Sc3S2 in R-3m by LAK => DOS within ~0.2 eV of EF 0.775 states/eV per atom
ZrMoN in Pmn2₁, No. 31, on the lattice of TiMoN by GGA-PBEsol => DOS within ~0.2 eV of EF 0.477 states/eV per atom, Drude ħω_p (rms average over x, y and z) 5.033 eV, product of resistivity and electron mean free path, averaged over directions 10.23 10⁻¹⁶ Ω m²
Hf2CSb in P63/mmc by SCAN => DOS within ~0.2 eV of EF 0.424 states/eV per atom
Sr₂Fe₂OS₂Cl₂ in I4/mmm, No. 139, +1% uniaxial strain along [001] by r2SCAN+SOC => DOS within ~0.2 eV of EF 0.322 states/eV per atom, maximum local spin moment 3.574 Bohr magnetons, largest orbital moment magnitude on any atom 0.041 Bohr magnetons
Hf₃RuCd₂ in P4/mmm, No. 123 by LDA => DOS within ~0.2 eV of EF 0.737 states/eV per atom
Ti₂AlCu in P4/mmm, No. 123, on the lattice of Ti2AlAg by LDA => DOS within ~0.2 eV of EF 1.286 states/eV per atom, mean Fermi speed 2.808 10⁵ m/s, maximum local spin moment 0.000 Bohr magnetons
YAsTe in P4/nmm, No. 129 by vdW-DF2 => DOS within ~0.2 eV of EF 0.384 states/eV per atom
ZnIrF6 in R-3 by WC => DOS within ~0.2 eV of EF 0.834 states/eV per atom, degree of spin polarisation around EF -95.26 %, maximum local spin moment 0.657 Bohr magnetons
MoNi₃ in Pmmm, No. 47, on the lattice of MoPt3 by SG4 => DOS within ~0.2 eV of EF 1.472 states/eV per atom, mean Fermi speed 2.333 10⁵ m/s
Ca2HfVSb4 in P2/m by rVV10 => DOS within ~0.2 eV of EF 0.575 states/eV per atom, degree of spin polarisation around EF 61.15 %, maximum local spin moment 1.735 Bohr magnetons
NbRu₂Al in Fm3̄m, No. 225, +0.8% uniaxial strain along [001] by r2SCAN+SOC => DOS within ~0.2 eV of EF 0.044 states/eV per atom, energy difference ΔE with respect to the unstrained lattice 1.030 meV per atom, uniaxial stress (+ tensile, − compressive) 2.818 GPa
SrAlF6 in Fm-3m by GGA-PBEsol => DOS within ~0.2 eV of EF 1.635 states/eV per atom, modulus of rigidity (Hill average) 16.18 GPa, Young's modulus (Voigt–Reuss–Hill average) 43.89 GPa, elastic stiffness constant C11 123.2 GPa, elastic stiffness constant C12 15.04 GPa, elastic stiffness constant C44 4.93 GPa
YCu₂Ga₂ in I4/mmm, No. 139, on the lattice of YZn2Ga2 by GGA-PBEsol => DOS within ~0.2 eV of EF 0.474 states/eV per atom, Drude ħω_p (rms average over x, y and z) 6.256 eV, bare in-plane plasma frequency ωp,ab 6.621 eV, c-axis Drude plasma frequency 5.454 eV, product of resistivity and electron mean free path, averaged over directions 9.719 10⁻¹⁶ Ω m², in-plane ρ0 × λ (⊥ c) 8.722 10⁻¹⁶ Ω m²
Ti₂RhAl₃ in P3m1, No. 156 by rSCAN => DOS within ~0.2 eV of EF 0.538 states/eV per atom
Ca2Au in Cmce, +1% uniaxial strain along [100], other dimensions held by rMS-RPBEl => DOS within ~0.2 eV of EF 0.761 states/eV per atom
W3Si4 in I4/mmm, +1.12% shear strain between [110] and [001] by HSE06 => DOS within ~0.2 eV of EF 0.160 states/eV per atom, energy difference ΔE with respect to the unstrained lattice 1.264 meV per atom, shear stress τ 2.643 GPa